Simulation summary

crystal & symmetry & method & formation energy from the elements [eV atom⁻¹] \\
\hline
Ag2Ga3Sn & Cmcm & r2SCAN & 0.11 \\